Calculated properties

| Compound | Space group | Case | Method | Result |
|---|---|---|---|---|
| MgSc2S4 | Fd-3m | started as I-42d | DFT (r2SCAN) | relative total energy (I41/amd phase taken as zero) 0.000 meV per atom |
| TiZr<sub>3</sub>S<sub>8</sub> | Amm2 | - | DFT (PBE) | ρ 3.969 g/cc; average nearest-neighbor distance 2.514 angstrom; lattice parameter a 4.314 angstrom; lattice constant b 8.833 angstrom; c lattice constant 12.69 angstrom; mean distance between the sulfur site and the 2 closest atoms 2.523 angstrom |